Computed values

ωB97M-V//ωB97X-D3(BJ) predicts that gaseous TiCl(NH3)⁻ (anion of: amminechlorotitanium) (remark: spin-contaminated) has a ground-state multiplicity of 3.

ωB97M-V//ωB97X-D3(BJ) gives gaseous RhCp(thf)⁺ (cation of: (cyclopentadienyl)(tetrahydrofuran)rhodium) a ground-state multiplicity of 2.

ωB97M-V//ωB97X-D3(BJ) predicts that gaseous Al(NMe2)2⁺ (cation of: bis(dimethylamido)aluminium) has a ground-state multiplicity of 1.

ωB97M-V//PBE0-D3(BJ) predicts that gaseous MoO2F has a spin multiplicity of the ground state of 2.

ωB97M-V//ωB97X-D3(BJ) gives gaseous SiH3N(CH2)(CH3) a ground-state multiplicity of 2.

ωB97M-V//ωB97X-D3(BJ) gives gaseous Ir(Me-amd)(CO)⁻ (rearranged, anion of: carbonyl(N,N'-dimethylacetamidinato)iridium) a ground-state multiplicity of 2.

ωB97M-V//ωB97X-D3(BJ) predicts that gaseous ZrF(NH2) (name: amidofluorozirconium) (remark: a ground state's spin is unsure) has a ground-state multiplicity of 3.

ωB97M-V//ωB97X-D3(BJ) predicts that gaseous AlH(OiPr)⁻ (anion of: hydrido(isopropoxo)aluminium) has a ground-state multiplicity of 1.

ωB97M-V//ωB97X-D3(BJ) gives gaseous GeCl(NH2)2⁺ (cation of: diamidochlorogermanium) a ground-state multiplicity of 1.

ωB97M-V//ωB97X-D3(BJ) predicts that gaseous Rh(SiH3)(CO)4 (name: tetracarbonyl(silyl)rhodium) has a ground-state multiplicity of 1.

ωB97M-V//ωB97X-D3(BJ) gives gaseous MoCl(CO)4 (name: tetracarbonylchloromolybdenum) a ground-state multiplicity of 2.

ωB97M-V//ωB97X-D3(BJ) predicts that gaseous ReMe⁻ (anion of: methylrhenium) has a ground-state multiplicity of 6.

ωB97M-V//PBE0-D3(BJ) gives gaseous Mo(NEt2)4 a spin multiplicity of the ground state of 1.

ωB97M-V//ωB97X-D3(BJ) predicts that gaseous ZrF2(NMe2)⁻ (anion of: (dimethylamido)difluorozirconium) has a ground-state multiplicity of 1.

ωB97M-V//ωB97X-D3(BJ) predicts that gaseous Ir(PMe3)⁺ (cation of: (trimethylphosphine)iridium) has a ground-state multiplicity of 3.

ωB97M-V//ωB97X-D3(BJ) gives gaseous RuHCl3⁻ (anion of: trichlorohydridoruthenium) (remark: a ground state's spin is unsure) a ground-state multiplicity of 2.

ωB97M-V//PBE0-D3(BJ) predicts that gaseous SiI has a spin multiplicity of the ground state of 2.

ωB97M-V//ωB97X-D3(BJ) gives gaseous Mo(CO)3(PF3) (name: tricarbonyl(trifluorophosphine)molybdenum) a ground-state multiplicity of 1.

ωB97M-V//ωB97X-D3(BJ) predicts that gaseous Rh(hfac)(C2H4)⁻ (anion of: (ethylene)(hexafluoroacetylacetonato)rhodium) has a ground-state multiplicity of 2.

ωB97M-V//ωB97X-D3(BJ) gives gaseous CHBrI⁺ (cation of: bromoiodomethyl radical) a ground-state multiplicity of 1.

ωB97M-V//ωB97X-D3(BJ) gives gaseous Co(O)H⁺ (rearranged, cation of: hydridooxocobalt) a ground-state multiplicity of 4.

ωB97M-V//ωB97X-D3(BJ) gives gaseous HfEt(NMe2)2⁻ (anion of: bis(dimethylamido)(ethyl)hafnium) (remark: more diffuse functions might bind the anion more) a ground-state multiplicity of 1.

ωB97M-V//ωB97X-D3(BJ) predicts that gaseous PH2⁺ (cation of: phosphorus dihydride) has a ground-state multiplicity of 1.

ωB97M-V//ωB97X-D3(BJ) predicts that gaseous Cu(O2CH)2⁺ (cation of: bis(formato)copper) has a ground-state multiplicity of 1.